First-principles data

Calculations on MgSe2 (010) in C2/m, monoclinic (8.9 Å film) with DFT-LDA yield an IP of 5.2 eV.

Calculations on the (100) surface of Cs2MnF2Cl4 in I4/mmm (10.3 Å film) with r2SCAN meta-GGA yield an IP of 6.8 eV.

With WC, we obtain for RhCs4O4 (100) in I4/m, tetragonal (4.3 Å film) (remark: not the ground state) an IP of 1.1 eV.

Calculations on Na3BrI2 (110) in I4/mmm, tetragonal (15.7 Å film) with r2SCAN+D3(BJ) yield an IP of 6.3 eV.

Calculations on HgCd2O3 (010) in Imm2, orthorhombic (16.2 Å film) with r2SCAN meta-GGA yield an IP of 5.7 eV.

With MS-B86bl, we obtain for SnMgSi2O6 (001) in C2/c, monoclinic (10.3 Å film) an IP of 5.6 eV.

Calculations on CdPb4Te5 (100) in C2/m, monoclinic (7.7 Å film) with HSE06 hybrid DFT yield an IP of 4.9 eV.

Calculations on a (100) film of Rb2PBr5 (about 12 Å thick (on the ordered crystal's own axes), with I for the outermost Br) with DFT (PBEsol) yield an IP of 5.7 eV.

Calculations on a two-dimensional (2D) nanosheet of SbGaTe3 in P2_1/m, monoclinic (2 layers) with r2SCAN+D3(BJ) yield an IP of 4.8 eV.

Calculations on ordered Mg0.2Cd0.8Se (100) in I-4, tetragonal (9.6 Å film) with r2SCAN+D3(BJ) yield an IP of 5.8 eV.

With TASK, we obtain for GaAgMg2S4 (100) in I-42m, tetragonal (5.7 Å film) an IP of 6.5 eV.

Calculations on CdAs2 (001) in P4_12_12, tetragonal (5.1 Å film) with WC yield an IP of 4.6 eV.